Simulation summary

| compound | system | theory | remark | result |
|---|---|---|---|---|
| amorphous oxide with a metal composition of In:Ga:Zn = 5:1:3 | O atom (bonded to 1 In, 1 Ga and 2 Zn; 3.12 Å from the defect) at interstitial H (charge -1; as H on metal; nearest metals In at 2.0 Å, In at 2.0 Å, Zn at 2.6 Å, Zn at 3.0 Å and Ga at 3.2 Å) | r²SCAN | such values missed their lab check; a learned potential made the glass; usually not the lowest form at this charge | quadrupole coupling C_Q of ¹⁷O -2.50 MHz; field-gradient asymmetry η 0.66 |
| amorphous In-Ga-Zn oxide (In:Ga:Zn = 3:2:1) | O atom (bonded to 3 In and 1 Zn at 1.93 to 2.55 Å), defect-free, quenched sample 6 | LAK on r2SCAN geometries | such values missed their lab check; a learned potential made the glass | quadrupole coupling C_Q of ¹⁷O 3.11 MHz |
| amorphous ternary oxide containing gallium and zinc in a mole ratio of 1 to 1 | O atom (bonded to 1 Ga and 3 Zn; 2.42 Å from the defect) at interstitial H (charge -1; as H on metal; nearest metals Zn at 1.7 Å, Ga at 1.8 Å, Zn at 2.6 Å, Ga at 2.7 Å and Zn at 2.7 Å) | r²SCAN | such values missed their lab check; a learned potential made the glass; usually not the lowest form at this charge | quadrupole coupling C_Q of ¹⁷O -3.60 MHz; field-gradient asymmetry η 0.75 |
| non-crystalline InGaZnO4 | O atom (bonded to 1 Ga and 2 Zn; 2.66 Å from the defect) at an O vacancy holding one H (charge -1; as H on metal; the missing O was bonded to 1 In, 1 Ga and 1 Zn; nearest metals Zn at 1.7 Å, In at 1.9 Å, Ga at 2.3 Å, Ga at 2.6 Å and Ga at 3.1 Å) | HSE06 on r2SCAN geometries | such values missed their lab check; a learned potential made the glass; it may ionize in a larger cell; metals trap two of the electrons, and in HSE06 such forms are almost never as stable as charge +1 | quadrupole coupling C_Q of ¹⁷O 4.63 MHz |
| amorphous ternary oxide containing indium and gallium in a mole ratio of 1 to 2 | O atom (bonded to 1 In and 2 Ga at 1.90 to 2.07 Å), defect-free, quenched sample 8 | r2SCAN with semicore states | such values missed their lab check; a learned potential made the glass | quadrupole coupling C_Q of ¹⁷O 4.23 MHz |
| amorphous oxide with a metal composition of In:Ga:Zn = 2:1:1 | O atom (bonded to 2 In and 1 Ga; 2.61 Å from the defect) at an O vacancy with one H 2.6 Å away (charge -1; as H on metal; the missing O was bonded to 1 In, 1 Ga and 2 Zn; the metals nearest to the vacant site are Ga at 1.6 Å, In at 1.7 Å, Zn at 2.2 Å, Zn at 2.3 Å and Zn at 3.6 Å) | LAK on r2SCAN geometries | such values missed their lab check; a learned potential made the glass; metals trap two of the electrons, and in HSE06 such forms are almost never as stable as charge +1 | quadrupole coupling C_Q of ¹⁷O 2.54 MHz |
| amorphous ternary oxide containing indium and zinc in a mole ratio of 1 to 5 | O atom (bonded to 4 Zn; 2.65 Å from the defect) at interstitial H (charge -1; as a hydroxyl; nearest metals Zn at 2.4 Å, Zn at 2.4 Å, Zn at 2.6 Å, Zn at 2.8 Å and In at 2.9 Å) | HSE06 on r2SCAN geometries | such values missed their lab check; a learned potential made the glass; it may ionize in a larger cell; metals trap two of the electrons, and in HSE06 such forms are almost never as stable as charge +1 | quadrupole coupling C_Q of ¹⁷O -3.35 MHz |
| amorphous ternary oxide containing indium and gallium in a mole ratio of 1 to 5 | O atom (bonded to 3 Ga; 2.97 Å from the defect) at interstitial H (charge -1; as a hydroxyl; nearest metals Ga at 2.2 Å, In at 2.6 Å, Ga at 2.8 Å, Ga at 2.8 Å and Ga at 3.1 Å) | HSE06 on r2SCAN geometries | such values missed their lab check; a learned potential made the glass; metals trap two of the electrons, and in HSE06 such forms are almost never as stable as charge +1; includes a lasting rearrangement of the glass | quadrupole coupling C_Q of ¹⁷O 6.00 MHz |
| amorphous Ga2O3 | O atom (bonded to 3 Ga; 3.42 Å from the defect) at interstitial H (charge -1; as a hydroxyl; nearest metals Ga at 2.4 Å, Ga at 2.4 Å, Ga at 2.5 Å, Ga at 3.0 Å and Ga at 3.2 Å) | r²SCAN | such values missed their lab check; a learned potential made the glass; metals trap two of the electrons | quadrupole coupling C_Q of ¹⁷O 5.03 MHz; field-gradient asymmetry η 0.61 |
| amorphous In-Ga-Zn oxide (In:Ga:Zn = 2:1:3) | O atom (neighbours Zn at 1.94 Å (which has 4 O), In at 2.04 Å (4 O), In at 2.10 Å (5 O); 3.88 Å from the defect) at interstitial H (charge -1; as H on metal; nearest metals Zn at 1.7 Å, In at 1.8 Å, Zn at 2.7 Å, Zn at 2.8 Å and Zn at 3.0 Å) | HSE06 on r2SCAN geometries | such values missed their lab check; a learned potential made the glass; usually not the lowest form at this charge; includes a lasting rearrangement of the glass; the sign means little, as η is near 1 | quadrupole coupling C_Q of ¹⁷O -4.33 MHz; field-gradient asymmetry η 0.94 |
| amorphous oxide with a metal composition of In:Ga:Zn = 3:1:1 | O atom (bonded to 1 In and 2 Zn; 2.91 Å from the defect) at an O vacancy (charge +2; the missing O was bonded to 3 In and 1 Zn; nearest metals Zn at 2.1 Å, In at 2.3 Å, In at 2.4 Å, In at 2.6 Å and Ga at 3.8 Å) | HSE06 on r2SCAN geometries | such values missed their lab check; a learned potential made the glass | quadrupole coupling C_Q of ¹⁷O 4.65 MHz |
| amorphous ternary oxide containing indium and gallium in a mole ratio of 1 to 1 | O atom (bonded to 2 In and 1 Ga; 3.93 Å from the defect) at interstitial H (charge -1; as H on metal; nearest metals In at 1.8 Å, Ga at 2.9 Å, Ga at 3.0 Å, Ga at 3.2 Å and Ga at 3.3 Å) | HSE06 on r2SCAN geometries | such values missed their lab check; a learned potential made the glass; usually not the lowest form at this charge | quadrupole coupling C_Q of ¹⁷O 2.76 MHz |
| amorphous ternary oxide containing gallium and zinc in a mole ratio of 1 to 5 | O atom (neighbours Ga at 1.88 Å (which has 4 O), Zn at 1.94 Å (4 O), Zn at 2.05 Å (4 O), Zn at 2.27 Å (4 O); 2.79 Å from the defect) at an O vacancy (charge +2; the missing O was bonded to 4 Zn; nearest metals Zn at 2.1 Å, Zn at 2.6 Å, Zn at 2.7 Å, Zn at 2.8 Å and Zn at 3.4 Å) | LAK on r2SCAN geometries | such values missed their lab check; a learned potential made the glass | quadrupole coupling C_Q of ¹⁷O 2.87 MHz; field-gradient asymmetry η 0.71 |
| amorphous ternary oxide containing gallium and zinc in a mole ratio of 5 to 1 | O atom (bonded to 2 Ga and 2 Zn at 1.85 to 2.13 Å), defect-free, quenched sample 6 | LAK on r2SCAN geometries | such values missed their lab check; a learned potential made the glass | quadrupole coupling C_Q of ¹⁷O 3.48 MHz |
| amorphous In-Ga-Zn oxide (In:Ga:Zn = 1:4:1) | O atom (bonded to 3 Ga; 3.99 Å from the defect) at an O vacancy (charge +2; the missing O was bonded to 3 Ga; nearest metals Ga at 1.6 Å, Ga at 2.3 Å, Ga at 3.0 Å, Ga at 3.2 Å and Ga at 3.3 Å) | LAK on r2SCAN geometries | such values missed their lab check; a learned potential made the glass; includes a lasting rearrangement of the glass | quadrupole coupling C_Q of ¹⁷O -2.75 MHz |
| amorphous oxide with a metal composition of In:Ga:Zn = 2:3:1 | O atom (bonded to 3 In and 1 Zn; 3.18 Å from the defect) at interstitial H (charge +1; as a hydroxyl; nearest metals Ga at 2.5 Å, Zn at 2.6 Å, Zn at 2.8 Å, In at 2.9 Å and In at 2.9 Å) | r²SCAN | such values missed their lab check; a learned potential made the glass | quadrupole coupling C_Q of ¹⁷O 1.13 MHz; field-gradient asymmetry η 0.84 |